DFT results

- Ni-In-Ga compound Ni3InGa2 (P212121): DFT-PBEsol modulus of rigidity 48 GPa, E-modulus 130 GPa
- copper gallium aluminum selenide (Cu2GaAlSe4) (I-42m): DFT-r2SCAN modulus of rigidity 31 GPa, E-modulus 82 GPa
- potassium barium niobium oxide (K3BaNb4O12) (Im-3m): DFT-r2SCAN modulus of rigidity 121 GPa, E-modulus 301 GPa
- Ca3BC17 (Amm2): DFT-r2SCAN modulus of rigidity 89 GPa, E-modulus 227 GPa
- Li5SiSb4 (P4/m): DFT-r2SCAN modulus of rigidity 15 GPa, E-modulus 39 GPa
- LuBiTeO6 (P212121): DFT-r2SCAN modulus of rigidity 55.3 GPa, E-modulus 146 GPa
- TmSb (Fm-3m): r²SCAN+rVV10 modulus of rigidity 44.9 GPa, E-modulus 111 GPa
- Ti-W compound TiW7 (Im-3m): DFT-r2SCAN modulus of rigidity 132 GPa, E-modulus 345 GPa
- gold tin antimonide (Au2SnSb) (P-6m2): DFT-r2SCAN modulus of rigidity 19 GPa, E-modulus 53 GPa
- Be2NiSiSe4 (I-4): DFT-r2SCAN modulus of rigidity 45 GPa, E-modulus 113 GPa
- HgThTeO6 (P212121): DFT-PBEsol modulus of rigidity 27 GPa, E-modulus 75 GPa
- strontium lead sulfide (Sr3PbS4) (I4/mmm): r²SCAN+rVV10 modulus of rigidity 34 GPa, E-modulus 84 GPa